## low-density a-InGaZnO₄ model with ρ = 5.24 g·cm⁻³, In atom (with a share of the trapped electrons; neighbours O at 2.06, 2.11 and 2.13 Å; nearest metal In at 2.86 Å; 5.0 Å from the defect) at interstitial H (charge -1; as a hydroxyl; nearest metals Zn at 2.4 Å, In at 2.6 Å, In at 3.0 Å, Ga at 3.2 Å and Ga at 3.2 Å)
HSE06 on r2SCAN geometries results
remark: such values missed their lab check, which had only other elements; a learned potential made the glass; metals trap two of the electrons, and in HSE06 such forms are almost never as stable as charge +1; includes a lasting rearrangement of the glass
¹¹⁵In NMR quadrupolar coupling parameter C_Q: 313 MHz
asymmetry ηQ of the quadrupole coupling tensor: 0.56